DFT results

Experiment gives Co20Al3B6 (Fm-3m) a saturation moment per atom of 0.41 μB (Cr23C6 type). Co20Al3B6 (Fm-3m) was studied in DFT-r2SCAN (remark: the magnetic order is undecided), where its total magnetic moment per atom equals 0.80 μB/atom.

K2CN2 (C2/m) was studied in PBE0, where its computed smallest direct gap equals 5.23 eV and its volumetric mass density equals 2.15 g/cm^3.